Calculated properties

Compound; Symmetry; Method; Net magnetic moment [μB/atom]
MgZrNiZn3; R3m; r2SCAN meta-GGA; 0.00